{"formula": "ScFrSe₂", "sg": "P6₃/mmc, no. 194", "xc": "DFT-PBEsol", "lowest Γ-point phonon frequency excluding acoustic modes (imaginary reported as negative) [cm⁻¹]": 36.45}
{"formula": "SbAsTe₃", "sg": "C2/m, no. 12", "xc": "rVV10", "lowest Γ-point phonon frequency excluding acoustic modes (imaginary reported as negative) [cm⁻¹]": 37.15}
{"formula": "Mo₅WTa₆", "sg": "Immm, no. 71", "xc": "DFT-PBEsol", "lowest Γ-point phonon frequency excluding acoustic modes (imaginary reported as negative) [cm⁻¹]": 116.5}
{"formula": "TaNb2Mo3", "sg": "Cmmm", "xc": "DFT-PBEsol", "lowest Γ-point phonon frequency excluding acoustic modes (imaginary reported as negative) [cm⁻¹]": 64.70}
{"formula": "PdPt₃S₈", "sg": "R3̄m, no. 166", "xc": "PET-MAD-S 1.6+D3(BJ) (machine-learned potential)", "lowest Γ-point phonon frequency excluding acoustic modes (imaginary reported as negative) [cm⁻¹]": 114.2}
{"formula": "CaNbBi2O8", "sg": "Cmmm", "xc": "SevenNet-0 (machine-learned potential)", "lowest Γ-point phonon frequency excluding acoustic modes (imaginary reported as negative) [cm⁻¹]": -115.8}
{"formula": "BiAg₂BaAs", "sg": "P4/nmm, no. 129", "xc": "DFT-r2SCAN", "lowest Γ-point phonon frequency excluding acoustic modes (imaginary reported as negative) [cm⁻¹]": 31.26}
{"formula": "ScPoBr", "sg": "Pmmn, no. 59", "xc": "rVV10", "lowest Γ-point phonon frequency excluding acoustic modes (imaginary reported as negative) [cm⁻¹]": 40.15}
{"formula": "Mg4La2NiAu", "sg": "Amm2", "xc": "DFT-PBEsol", "lowest Γ-point phonon frequency excluding acoustic modes (imaginary reported as negative) [cm⁻¹]": 66.69}
{"formula": "HfY₂P₃", "sg": "I4/mmm, no. 139", "xc": "DFT-PBEsol", "lowest Γ-point phonon frequency excluding acoustic modes (imaginary reported as negative) [cm⁻¹]": 88.28}
{"formula": "AgNiSc₂", "sg": "P4/mmm, no. 123", "xc": "DFT-PBEsol", "lowest Γ-point phonon frequency excluding acoustic modes (imaginary reported as negative) [cm⁻¹]": 106.2}
{"formula": "Y₂Cu₂GeSn", "sg": "P3m1, no. 156", "xc": "MACE-MPA-0 (machine-learned potential)", "lowest Γ-point phonon frequency excluding acoustic modes (imaginary reported as negative) [cm⁻¹]": 92.01}
{"formula": "Sn₂PdLa₈", "sg": "C2/m, no. 12", "xc": "PET-OMat-S (machine-learned potential)", "lowest Γ-point phonon frequency excluding acoustic modes (imaginary reported as negative) [cm⁻¹]": 24.51}
{"formula": "Zn₄Ni₅Ir", "sg": "P4/mmm, no. 123", "xc": "DFT-PBEsol", "lowest Γ-point phonon frequency excluding acoustic modes (imaginary reported as negative) [cm⁻¹]": 59.28}
{"formula": "Hg₂NaRbBr₆", "sg": "R3̄, no. 148", "xc": "DFT-PBEsol", "lowest Γ-point phonon frequency excluding acoustic modes (imaginary reported as negative) [cm⁻¹]": 30.26}
{"formula": "CrYLaN₄", "sg": "P2₁/m, no. 11", "xc": "DFT-PBEsol", "lowest Γ-point phonon frequency excluding acoustic modes (imaginary reported as negative) [cm⁻¹]": -66.52}
{"formula": "Ca₂CdAsBi", "sg": "Cmc2₁, no. 36", "xc": "DFT-PBEsol", "lowest Γ-point phonon frequency excluding acoustic modes (imaginary reported as negative) [cm⁻¹]": 40.49}
{"formula": "W₄Nb₃", "sg": "R3̄m, no. 166", "xc": "PET-MAD-S 1.6 (machine-learned potential)", "lowest Γ-point phonon frequency excluding acoustic modes (imaginary reported as negative) [cm⁻¹]": 106.0}
{"formula": "CaMgZn2Al", "sg": "I-4m2", "xc": "DFT-PBEsol", "lowest Γ-point phonon frequency excluding acoustic modes (imaginary reported as negative) [cm⁻¹]": 105.8}
{"formula": "RhLaSb₂", "sg": "P4/nmm, no. 129", "xc": "DFT-PBEsol", "lowest Γ-point phonon frequency excluding acoustic modes (imaginary reported as negative) [cm⁻¹]": 62.82}
{"formula": "TiRh2Sn", "sg": "I4/mmm", "xc": "PET-MAD-S 1.6 (machine-learned potential)", "lowest Γ-point phonon frequency excluding acoustic modes (imaginary reported as negative) [cm⁻¹]": 108.2}
{"formula": "V₂Ti₂C₃N", "sg": "R3̄m, no. 166", "xc": "SevenNet-l3i5 (machine-learned potential)", "lowest Γ-point phonon frequency excluding acoustic modes (imaginary reported as negative) [cm⁻¹]": 122.2}
{"formula": "Te2As2Se", "sg": "R-3m", "xc": "PBEsol+D3(BJ)", "lowest Γ-point phonon frequency excluding acoustic modes (imaginary reported as negative) [cm⁻¹]": 61.97}
{"formula": "Ti4CoAg", "sg": "P4/mmm", "xc": "DFT-PBEsol", "lowest Γ-point phonon frequency excluding acoustic modes (imaginary reported as negative) [cm⁻¹]": 96.02}
{"formula": "Sr₆SiSn₂", "sg": "P6̄2m, no. 189", "xc": "DFT-PBEsol", "lowest Γ-point phonon frequency excluding acoustic modes (imaginary reported as negative) [cm⁻¹]": 55.42}
{"formula": "Zn₂Ag₂Au₃", "sg": "C2/m, no. 12", "xc": "MACE-MPA-0 (machine-learned potential)", "lowest Γ-point phonon frequency excluding acoustic modes (imaginary reported as negative) [cm⁻¹]": 36.96}
{"formula": "Ti₅CN₄", "sg": "I4/mmm, no. 139", "xc": "PET-MAD-S 1.6 (machine-learned potential)", "lowest Γ-point phonon frequency excluding acoustic modes (imaginary reported as negative) [cm⁻¹]": 143.2}
{"formula": "FePtNi2", "sg": "I4/mmm", "xc": "DFT-PBEsol", "lowest Γ-point phonon frequency excluding acoustic modes (imaginary reported as negative) [cm⁻¹]": 162.4}
{"formula": "BiSbSeTe₂", "sg": "R3̄m, no. 166", "xc": "rVV10", "lowest Γ-point phonon frequency excluding acoustic modes (imaginary reported as negative) [cm⁻¹]": 17.84}
{"formula": "Cu₈Se", "sg": "I4/mmm, no. 139", "xc": "PET-MAD-S 1.6 (machine-learned potential)", "lowest Γ-point phonon frequency excluding acoustic modes (imaginary reported as negative) [cm⁻¹]": 89.22}
{"formula": "Ti4TaMn", "sg": "C2/m", "xc": "PET-OMat-S (machine-learned potential)", "lowest Γ-point phonon frequency excluding acoustic modes (imaginary reported as negative) [cm⁻¹]": 97.04}
{"formula": "FeRuP₄", "sg": "P2/m, no. 10", "xc": "DFT-PBEsol", "lowest Γ-point phonon frequency excluding acoustic modes (imaginary reported as negative) [cm⁻¹]": 199.7}